Computed values

HSE06+SOC run on Zn3GeF8 in Cm, electrons finished: S (600 K, doping 1e+18 cm⁻³) = -678 μV K⁻¹, S (600 K, doping 1e+19 cm⁻³) = -480 μV K⁻¹, S (600 K, doping 1e+20 cm⁻³) = -286 μV K⁻¹, S (600 K, doping 1e+21 cm⁻³) = -105 μV K⁻¹
HSE06+SOC run on AlV3O9 (aluminum vanadium oxide) in C2/c, no. 15, hole carriers (remark: The holes are so heavy that they may hop rather than move in bands, which the calculation assumes) finished: S (600 K, doping 1e+18 cm⁻³) = 795 μV K⁻¹, S (600 K, doping 1e+19 cm⁻³) = 597 μV K⁻¹, S (600 K, doping 1e+20 cm⁻³) = 398 μV K⁻¹, S (600 K, doping 1e+21 cm⁻³) = 195 μV K⁻¹
HSE06+SOC run on Cu2ZrTeSeS in C2/m, no. 12, negative charge carriers (e⁻) finished: S (600 K, doping 1e+18 cm⁻³) = -564 μV K⁻¹, S (600 K, doping 1e+19 cm⁻³) = -380 μV K⁻¹, S (600 K, doping 1e+20 cm⁻³) = -191 μV K⁻¹, S (600 K, doping 1e+21 cm⁻³) = -41 μV K⁻¹
r2SCAN+SOC run on HfNi3 in R-3m, holes (remark: The undoped crystal's own electrons and holes change the coefficient by 10 μV/K or more up to 10²¹ per cm³ at 300 K, up to 10²¹ at 600 K and up to 10²¹ at 900 K, and the second set's often at heavier doping and lower temperature too. Those values, of which some even have their sign reversed, hang on the overlap, and on giving electrons and holes the same relaxation time. HSE06 gives these bands no gap) finished: S (600 K, doping 1e+18 cm⁻³) = -14 μV K⁻¹, S (600 K, doping 1e+19 cm⁻³) = -14 μV K⁻¹, S (600 K, doping 1e+20 cm⁻³) = -13 μV K⁻¹, S (600 K, doping 1e+21 cm⁻³) = 6 μV K⁻¹
r2SCAN+SOC run on ScInS2 (scandium indium sulfide) in R-3m, no. 166, negative charge carriers (e⁻) (remark: The undoped crystal's own electrons and holes change the coefficient by 10 μV/K or more up to 10¹⁸ per cm³ at 600 K and up to 10¹⁹ at 900 K, and the second set's often at heavier doping and lower temperature too. Those values, of which some even have their sign reversed, hang on the gap, and on giving electrons and holes the same relaxation time. r2SCAN usually makes a gap too narrow. HSE06 gives these bands a gap of 0.82 eV) finished: S (600 K, doping 1e+18 cm⁻³) = -570 μV K⁻¹, S (600 K, doping 1e+19 cm⁻³) = -473 μV K⁻¹, S (600 K, doping 1e+20 cm⁻³) = -280 μV K⁻¹, S (600 K, doping 1e+21 cm⁻³) = -116 μV K⁻¹
r2SCAN+SOC run on Sr-In compound SrIn2 in P6_3/mmc, no. 194, hole carriers (remark: The undoped crystal's own electrons and holes change the coefficient by 10 μV/K or more up to 10²⁰ per cm³ at 300 K, up to 10²⁰ at 600 K and up to 10²⁰ at 900 K, and the second set's often at heavier doping and lower temperature too. Those values, of which some even have their sign reversed, hang on the overlap, and on giving electrons and holes the same relaxation time. r2SCAN can close a real gap. HSE06 gives these bands no gap) finished: S (600 K, doping 1e+18 cm⁻³) = -44 μV K⁻¹, S (600 K, doping 1e+19 cm⁻³) = -44 μV K⁻¹, S (600 K, doping 1e+20 cm⁻³) = -35 μV K⁻¹, S (600 K, doping 1e+21 cm⁻³) = 32 μV K⁻¹
HSE06+SOC run on Cs2KRhF6 (cesium potassium rhodium fluoride) in Fm-3m, no. 225, hole carriers (remark: The holes are so heavy that they may hop rather than move in bands, which the calculation assumes) finished: S (600 K, doping 1e+18 cm⁻³) = 834 μV K⁻¹, S (600 K, doping 1e+19 cm⁻³) = 636 μV K⁻¹, S (600 K, doping 1e+20 cm⁻³) = 437 μV K⁻¹, S (600 K, doping 1e+21 cm⁻³) = 236 μV K⁻¹
HSE06+SOC run on Sr2LaNbO6 (strontium lanthanum niobium oxide) in P2_1/c, no. 14, hole carriers (remark: The holes are so heavy that they may hop rather than move in bands, which the calculation assumes) finished: S (600 K, doping 1e+18 cm⁻³) = 821 μV K⁻¹, S (600 K, doping 1e+19 cm⁻³) = 622 μV K⁻¹, S (600 K, doping 1e+20 cm⁻³) = 424 μV K⁻¹, S (600 K, doping 1e+21 cm⁻³) = 224 μV K⁻¹
HSE06+SOC run on ABW-type CsAlSiO4, hole carriers finished: S (600 K, doping 1e+18 cm⁻³) = 799 μV K⁻¹, S (600 K, doping 1e+19 cm⁻³) = 601 μV K⁻¹, S (600 K, doping 1e+20 cm⁻³) = 403 μV K⁻¹, S (600 K, doping 1e+21 cm⁻³) = 206 μV K⁻¹
HSE06+SOC run on BaCa6V4O17 (barium calcium vanadium oxide) in R-3m, no. 166, negative charge carriers (e⁻) (remark: The electrons are so heavy that they may hop rather than move in bands, which the calculation assumes) finished: S (600 K, doping 1e+18 cm⁻³) = -840 μV K⁻¹, S (600 K, doping 1e+19 cm⁻³) = -642 μV K⁻¹, S (600 K, doping 1e+20 cm⁻³) = -443 μV K⁻¹, S (600 K, doping 1e+21 cm⁻³) = -241 μV K⁻¹
r2SCAN+SOC run on HoTe3 in Cmcm, electrons (remark: The undoped crystal's own electrons and holes change the coefficient by 10 μV/K or more up to 10²¹ per cm³ at 300 K, up to 10²¹ at 600 K and up to 10²¹ at 900 K, and the second set's often at heavier doping and lower temperature too. Those values hang on the overlap, and on giving electrons and holes the same relaxation time. r2SCAN can close a real gap) finished: S (600 K, doping 1e+18 cm⁻³) = -6 μV K⁻¹, S (600 K, doping 1e+19 cm⁻³) = -6 μV K⁻¹, S (600 K, doping 1e+20 cm⁻³) = -6 μV K⁻¹, S (600 K, doping 1e+21 cm⁻³) = -4 μV K⁻¹
r2SCAN+SOC run on CaLa2PtO6 in P21/c, holes (remark: The holes are so heavy that they may hop rather than move in bands, which the calculation assumes) finished: S (600 K, doping 1e+18 cm⁻³) = 796 μV K⁻¹, S (600 K, doping 1e+19 cm⁻³) = 598 μV K⁻¹, S (600 K, doping 1e+20 cm⁻³) = 400 μV K⁻¹, S (600 K, doping 1e+21 cm⁻³) = 204 μV K⁻¹
HSE06+SOC run on BaMg2(AsO4)2 in R-3, no. 148, negative charge carriers (e⁻) finished: S (600 K, doping 1e+18 cm⁻³) = -476 μV K⁻¹, S (600 K, doping 1e+19 cm⁻³) = -282 μV K⁻¹, S (600 K, doping 1e+20 cm⁻³) = -112 μV K⁻¹
HSE06+SOC run on BaRh2Si9 (barium rhodium silicide) in C2/c, no. 15, negative charge carriers (e⁻) finished: S (600 K, doping 1e+18 cm⁻³) = 68 μV K⁻¹, S (600 K, doping 1e+19 cm⁻³) = -246 μV K⁻¹, S (600 K, doping 1e+20 cm⁻³) = -191 μV K⁻¹, S (600 K, doping 1e+21 cm⁻³) = -41 μV K⁻¹
r2SCAN+SOC run on AgZn2InTe4 (silver zinc indium telluride) in I-42m, no. 121, negative charge carriers (e⁻) finished: S (600 K, doping 1e+18 cm⁻³) = -288 μV K⁻¹, S (600 K, doping 1e+19 cm⁻³) = -123 μV K⁻¹, S (600 K, doping 1e+20 cm⁻³) = -63 μV K⁻¹
HSE06+SOC run on Ca2AsI in R-3m, no. 166, negative charge carriers (e⁻) finished: S (600 K, doping 1e+18 cm⁻³) = -587 μV K⁻¹, S (600 K, doping 1e+19 cm⁻³) = -390 μV K⁻¹, S (600 K, doping 1e+20 cm⁻³) = -201 μV K⁻¹, S (600 K, doping 1e+21 cm⁻³) = -64 μV K⁻¹